Calculated properties

Compound; Symmetry; Theory; Result
Cr5N6; #193; DFT-r2SCAN; "mean Bader basin volume (Cr) 7.3 Å³; mean Bader basin volume (N) 9.9 Å³"
K2Na2Nd4Nb2O13; C2/c; DFT-r2SCAN; "mean Bader basin volume (K) 19.5 Å³; mean Bader basin volume (Na) 8.2 Å³; mean Bader basin volume (Nd) 16.9 Å³; mean Bader basin volume (Nb) 10.2 Å³; mean Bader basin volume (O) 16.2 Å³"
SnMoO2; #13; r²SCAN+U+rVV10; "mean Bader basin volume (Sn) 22.9 Å³; mean Bader basin volume (Mo) 12.5 Å³; mean Bader basin volume (O) 12.3 Å³"
Ta4Nb3; R-3m; DFT-r2SCAN; "mean Bader basin volume (Ta) 18.8 Å³; mean Bader basin volume (Nb) 17.1 Å³"
Ba3Au3O; #12; DFT-r2SCAN; "mean Bader basin volume (Ba) 28.3 Å³; mean Bader basin volume (Au) 37.2 Å³; mean Bader basin volume (O) 16.8 Å³"
BeHCl; #36; r²SCAN+rVV10; "mean Bader basin volume (Be) 1.9 Å³; mean Bader basin volume (H) 10.4 Å³; mean Bader basin volume (Cl) 30.2 Å³"
C16H40CuN14; #87; r²SCAN+rVV10; "mean Bader basin volume (Cu) 14.9 Å³; mean Bader basin volume (C) 8.9 Å³; mean Bader basin volume (N) 13.3 Å³; mean Bader basin volume (H) 5.9 Å³"
PbUF7; #2; r²SCAN+rVV10; "mean Bader basin volume (Pb) 21.2 Å³; mean Bader basin volume (U) 14.9 Å³; mean Bader basin volume (F) 13.4 Å³"
TlInCl2; #38; r²SCAN+rVV10; "mean Bader basin volume (Tl) 28.9 Å³; mean Bader basin volume (In) 26.9 Å³; mean Bader basin volume (Cl) 29.9 Å³"
RaZr(AsO4)2; #12; DFT-r2SCAN; "mean Bader basin volume (Ra) 29.9 Å³; mean Bader basin volume (Zr) 10.0 Å³; mean Bader basin volume (As) 7.9 Å³; mean Bader basin volume (O) 17.2 Å³"
V5Fe4Co; #123; DFT-r2SCAN; "mean Bader basin volume (V) 10.5 Å³; mean Bader basin volume (Fe) 14.4 Å³; mean Bader basin volume (Co) 14.1 Å³"
La2EuGe2S8; #9; r²SCAN+rVV10; "mean Bader basin volume (La) 21.3 Å³; mean Bader basin volume (Eu) 21.0 Å³; mean Bader basin volume (Ge) 12.0 Å³; mean Bader basin volume (S) 29.0 Å³"
VPd2Pt; #11; DFT-r2SCAN; "mean Bader basin volume (V) 9.4 Å³; mean Bader basin volume (Pd) 15.6 Å³; mean Bader basin volume (Pt) 18.5 Å³"
RbAcGeO4; #11; DFT-r2SCAN; "mean Bader basin volume (Rb) 28.1 Å³; mean Bader basin volume (Ac) 22.4 Å³; mean Bader basin volume (Ge) 8.2 Å³; mean Bader basin volume (O) 18.2 Å³"
L10 AgAu; -; DFT-r2SCAN; "mean Bader basin volume (Ag) 15.8 Å³; mean Bader basin volume (Au) 19.0 Å³"
Lu2CdSe4; Fd-3m; r²SCAN+rVV10; "mean Bader basin volume (Lu) 14.5 Å³; mean Bader basin volume (Cd) 22.2 Å³; mean Bader basin volume (Se) 34.7 Å³"
Y2Fe4Co13; #160; DFT-r2SCAN; "mean Bader basin volume (Y) 14.2 Å³; mean Bader basin volume (Fe) 11.5 Å³; mean Bader basin volume (Co) 13.1 Å³"
Cr4V2O9; P-3c1; r²SCAN+U; "mean Bader basin volume (Cr) 7.7 Å³; mean Bader basin volume (V) 7.8 Å³; mean Bader basin volume (O) 11.3 Å³"
Y2ZrIn; P4/mmm; DFT-r2SCAN; "mean Bader basin volume (Y) 19.6 Å³; mean Bader basin volume (Zr) 36.1 Å³; mean Bader basin volume (In) 35.0 Å³"
Pd8InGa2; #71; DFT-r2SCAN; "mean Bader basin volume (Pd) 16.7 Å³; mean Bader basin volume (In) 14.4 Å³; mean Bader basin volume (Ga) 11.6 Å³"
Pr7Pt3; P63mc; DFT-r2SCAN; "mean Bader basin volume (Pr) 27.8 Å³; mean Bader basin volume (Pt) 34.4 Å³"
Y7FeBr12; P-1; r²SCAN+rVV10; "mean Bader basin volume (Y) 16.5 Å³; mean Bader basin volume (Fe) 31.7 Å³; mean Bader basin volume (Br) 37.7 Å³"
CsBS3O11; P21/c; DFT-r2SCAN; "mean Bader basin volume (Cs) 37.3 Å³; mean Bader basin volume (B) 1.1 Å³; mean Bader basin volume (S) 3.8 Å³; mean Bader basin volume (O) 16.8 Å³"
Zr4NiSi4; #12; DFT-r2SCAN; "mean Bader basin volume (Zr) 14.9 Å³; mean Bader basin volume (Ni) 15.2 Å³; mean Bader basin volume (Si) 18.9 Å³"